rev-vdW-DF2 gives SiHF3 on Mo(321) (remark: some starts fell apart, so it may be short-lived) a longest F-Si bond length in the adsorbate of 1.61 Å and a Si–H bond distance in the adsorbate of 1.46 Å.
rev-vdW-DF2 gives SiHF3* on Si-terminated NbSi2(10-12) (remark: some starts fell apart, so it may be short-lived) a longest F-Si bond length in the adsorbate of 1.59 Å and a Si–H bond distance in the adsorbate of 1.47 Å.
rev-vdW-DF2 gives SiHF3 adsorbed on Si-terminated TaSi2(10-12) (remark: some starts fell apart, so it may be short-lived) a longest F-Si bond length in the adsorbate of 1.59 Å and a Si–H bond distance in the adsorbate of 1.47 Å.